C28H30N4O2S2 in P-1 | r2SCAN+rVV10 | magnitude of e²qQ/h at the S site: 35.9 MHz | highest NQR transition frequency for S: 19.1 MHz
RbFeIrO6 in C2 | r2SCAN+U | electron occupation of the 4p subshell per rubidium atom: 6.0 | Rb 4p-band center vs. VBM (occupied states): -8.81 eV | electron occupation of the 3d subshell per iron atom: 5.6 | Fe 3d-band center vs. VBM (occupied states): -5.60 eV | electron occupation of the 5d subshell per iridium atom: 5.8 | Ir 5d-band center vs. VBM (occupied states): -5.69 eV